At the MEAM (force field) level, the neutral copper self-interstitial (Cu_i) in fcc copper (27-atom supercell, referenced to the pure elements) shows an energy of formation of 4.61 eV. According to PBEsol, a neutral phosphorus monovacancy (V_P) (next to 3 Al and 1 In) in InAl2P2As (space group P3m1, #156) (24-atom supercell, referenced to the pure elements) (remark: doubtful) has an energy of formation of 3.21 eV.